r2SCAN run on ZnScGaO₄ [No. 74] finished: valence-band separation Ev1 − Ev2 = 0.00 eV
r2SCAN run on Ba₂IF₃ [No. 164] finished: valence-band separation Ev1 − Ev2 = 0.00 eV